Calculated properties

At the r2SCAN+rVV10 level, the reaction Ti* + F* + SiCl4(g) → TiCl* + SiFCl3(g) at a top Ti atom (originally bonded to 4 O and 2 F) on fluorinated anatase TiO2(101) carrying 10.3 F/nm² (1.16 nm² surface cell) (remark: not checked against measurements) shows a reaction energy of the ligand's uptake of -0.33 eV.
According to r2SCAN+rVV10 with HSE06 band edges, Si on Te's site in alpha-As2Te3 in C2/m (on the 4i site with 3 As neighbours at a mean 2.82 Å) (remark: a lower state may be missing; spin-orbit coupling matters here, and is left out; this method missed its lab check) has a transition level above valence band (0/-2) of 0.22 eV and a transition level below conduction band (0/-2) of 0.54 eV.
According to CCSD(T)//PBE0-D3(BJ), the gas-phase reaction AsH2Ph → AsH2 + Ph (remark: not checked against measurements) has a bond dissociation enthalpy at 298 K of 305.8 kJ/mol.
At the rev-vdW-DF2 level, the reaction Mo((CH3)3CN)2(N(CH3)2)2* → Mo((CH3)3CN)2(CH3NCH2)(N(CH3)2)* + H* on Mo(110) precovered with 3.4 N(CH3)2 per nm² (surface cell area 1.75 nm²) (remark: the layer rearranges into a higher form than its reference, and a lower one may exist) shows a C-H distance in the transition state (breaking bond) of 1.57 Å, a magnitude of the transition state's imaginary frequency (rigid slab) of 977 cm-1, a net Bader charge on the adsorbate in the transition state of -1.66 e and a zero-point correction to the forward barrier of 0.00 eV.
According to PBEsol ΔSCF on r2SCAN+rVV10 geometries, a C atom (in C4H9O; bonded to 3 H and C) of reacted butanal (turned into C4H9O (with H from the slab, on Si)) on Si(100)-(2×1), with one H on each dimer atom (coverage 0.85 per nm²) (remark: not checked against measurements; other products may be lower) has a core-level C 1s binding-energy shift (relative to C bonded to 3 H and C in gaseous butanal) of -1.36 eV.
According to RPBE on r2SCAN geometries, V_Ru in a-Ru72B28 (site average) (remark: not checked against measurements; a learned potential made the glass; sites were chosen for an easy hop of the host's atom) has a barrier for a neighbouring Ru atom to hop in of 0.70 eV.
According to HSE06 on r2SCAN geometries, a Zn atom (bonded to 4 O; 2.43 Å from the defect) at interstitial H (charge -1; as a hydroxyl; nearest metals Zn at 2.4 Å, Ga at 2.6 Å, In at 2.6 Å, In at 2.9 Å and Zn at 3.2 Å) in glassy InGaZnO4 (remark: such values missed their lab check; a learned potential made the glass; it may ionize in a larger cell; metals trap two of the electrons, and in HSE06 such forms are almost never as stable as charge +1; includes a lasting rearrangement of the glass) has a quadrupole coupling C_Q of ⁶⁷Zn of -23.7 MHz.
According to ωB97M-V//ωB97X-D3(BJ), the gas-phase dissociation TiCl3(NEt2)⁻ → TiCl3 + NEt2⁻ (remark: not checked against measurements) has a dissociation energy at 0 K of 4.55 eV.